Computed values

cubic MgCu₂In (space group Fm3̄m, #225)
functional: r²SCAN
unit cell dimension a: 6.296 Å
ρ_calc: 7.085 g cm⁻³
mean NN distance: 2.726 Å
minimum nearest-neighbour distance: 2.726 Å

hexagonal YGaO₃ (space group P6₃cm, #185), P dopant on an O site (site 3 of 4), 1 out of 18
functional: OFR2
remark: doubtful: it includes the strain energy of another functional's geometry
substitution energy E_sub: 7.08 eV

orthorhombic BaNiSi (space group Cmce, #64)
functional: GGA-PBEsol
remark: without LO-TO splitting
highest phonon wavenumber at q = 0 (without LO–TO splitting): 456 1/cm

rhombohedral Sc₃Pt₄In (space group R3̄m, #166), neutral Sc-on-In antisite defect, 32-atom supercell
functional: r²SCAN
average DOS within approximately ±0.4 eV of the Fermi level: 0.500 states/eV per atom

monoclinic ZrV₂Te₆ (space group C2/m, #12), 2D sheet, 2 layers thick
functional: MS0
vacuum work function: 5.14 eV

rhombohedral Sc₂InS (space group R3m, #160), (112̄0) facet, thickness t = 8.8 Å
functional: r2SCAN+SOC
average DOS within approximately ±0.2 eV of the Fermi level: 0.695 states/eV per atom

orthorhombic Si₄Ge₃Sn (space group Amm2, #38), neutral missing Si atom (next to 4 Si), 32-atom supercell
functional: optB86b-vdW
calculated energy of the lowest unoccupied state relative to the highest occupied state: 0.000 eV

BaPdS2 (space group Cmcm)
functional: HSE
calculated minimum direct band gap: 1.493 eV

rhombohedral Ba₃Ag₂ (space group R3̄, #148), La dopant on a Ba site (14-fold site), 1 out of 18
functional: MACE-MPA-0 (machine-learned potential)
substitution energy E_sub: 0.37 eV

monoclinic Mo₂Rh₂Pt₅ (space group C2/m, #12), (001) facet, thickness t = 15.6 Å
functional: r²SCAN
calculated band gap Eg: 0.00 eV

Ti2ZnAl3 (space group Cmmm), (100) surface, 7.7 Å film
functional: DFT-LDA
remark: doubtful: it includes the strain energy of another functional's geometry
surface energy: 2.08 J m⁻²

Rb3NbSeTe3 (space group R3m), neutral Se-on-Te antisite, 32-atom cell
functional: r²SCAN
mean outward displacement of first-shell atoms from the defect site: -0.004 Å
largest host-atom relaxation distance: 0.350 Å